Sc5Ni4Zn in P4/mmm, tetragonal by DFT-PBEsol → lowest zone-center optical phonon frequency (negative if imaginary) 61.86 cm^-1
FeBi2SnO6 in P21/c by DFT-PBEsol → lowest zone-center optical phonon frequency (negative if imaginary) 49.38 cm^-1
HfZr3N4 in P4/mmm, tetragonal by PET-OMAD-S (machine-learned potential) → lowest zone-center optical phonon frequency (negative if imaginary) 114.6 cm^-1
Rh2PdSn in I4/mmm by PET-OMAD-S (machine-learned potential) → lowest zone-center optical phonon frequency (negative if imaginary) 142.5 cm^-1